{"compound": "Ni2PtRh(100) surface", "space_group": "I-4m2, tetragonal", "system": "7.3 Å film", "method": "TASK", "total magnetic moment per atom [μB/atom]": 0.86}
{"compound": "Co8Ga", "space_group": "I4/mmm", "method": "DFT-r2SCAN", "total magnetic moment per atom [μB/atom]": 1.56}
{"compound": "Ca2CoO3", "space_group": "Immm", "method": "DFT-PBEsol", "total magnetic moment per atom [μB/atom]": 0.19}
{"compound": "Fe8N", "system": "thin (101)-oriented layer, about 8 Å thick", "method": "optPBE-vdW", "total magnetic moment per atom [μB/atom]": 2.06}
{"compound": "Al2Fe3Si(10-10) surface", "space_group": "P63/mmc, hexagonal", "system": "4.1 Å film", "method": "DFT-PBEsol", "total magnetic moment per atom [μB/atom]": 1.01}
{"compound": "Ta2TiSe4", "space_group": "C2/m, monoclinic", "method": "BEEF-vdW", "total magnetic moment per atom [μB/atom]": 0.19}
{"compound": "CrLaS3(010) surface", "space_group": "Pnma, orthorhombic", "system": "5.7 Å film", "method": "r2SCAN+rVV10", "total magnetic moment per atom [μB/atom]": 0.60}
{"compound": "CoIr2", "space_group": "I4/mmm, tetragonal", "method": "DFT-r2SCAN", "total magnetic moment per atom [μB/atom]": 0.64}
{"compound": "AlCr", "system": "thin (110)-oriented layer, about 11 Å thick, with Zn for the outermost Al", "method": "DFT-PBEsol", "remark": "doubtful", "total magnetic moment per atom [μB/atom]": 0.23}
{"compound": "RhLiKF6", "space_group": "P312, trigonal", "method": "GAM", "total magnetic moment per atom [μB/atom]": 0.11}
{"compound": "Co7Cu", "space_group": "Imm2", "system": "(100) surface, 3.7 Å film", "method": "DFT-PBEsol", "total magnetic moment per atom [μB/atom]": 1.61}
{"compound": "FeNi3(0001) surface", "space_group": "P63/mmc, hexagonal", "system": "8.0 Å film", "method": "DFT-r2SCAN", "total magnetic moment per atom [μB/atom]": 1.32}